First-principles data

bare GaAs(001)-β2(2×4), neutral B atom on Ga's site, surface cell area 2.55 nm² / RPBE//r2SCAN+rVV10 (remark: r2SCAN+rVV10 missed its lab check) / segregation energy from layer 6 to a fourfold site in layer 2, negative if favored 0.23 eV / E_seg, 6th → 2nd atomic layer (3-fold site), negative if favorable -0.03 eV / energy change on moving the atom from the sixth to the fourth layer -0.11 eV
clean InP(111)A-2×2, neutral As atom on P's site, 1.80 nm² cell / HSE06-D3(BJ)//r2SCAN+rVV10 (remark: r2SCAN+rVV10 missed its lab check) / segregation energy from layer 6 to a fourfold site in layer 2, negative if favored -0.08 eV / E_seg, 6th → 2nd atomic layer (3-fold site), negative if favorable -0.22 eV / energy change on moving the atom from the sixth to the fourth layer -0.03 eV